- Co3CuO [Pm-3m]: r2SCAN meta-GGA bulk modulus 180 GPa
- calcium titanium sulfide [Pm-3m]: SevenNet-l3i5 (machine-learned potential) bulk modulus 84 GPa
- HgZn3STe3 [R3m]: PET-MAD-S 1.6 (machine-learned potential) bulk modulus 48 GPa
- Hf3TiFe8 [R3m]: PET-OMat-S (machine-learned potential) bulk modulus 114 GPa
- Cd2Hg2SeTe3 [P3m1]: SevenNet-l3i5 (machine-learned potential) bulk modulus 35 GPa
- Pd7Pb [Fm-3m], lattice parameters set to Ag7Pb values: DFT-LDA bulk modulus 88 GPa
- Zr2CrMnCo2 [Cmcm]: r2SCAN meta-GGA (remark: doubtful: it relaxed to a cell whose proportions differ from the given one's by over 8%) bulk modulus 130 GPa
- LuVN2 [P63/mmc], on the lattice of LuNbN2: DFT (PBEsol) bulk modulus 163 GPa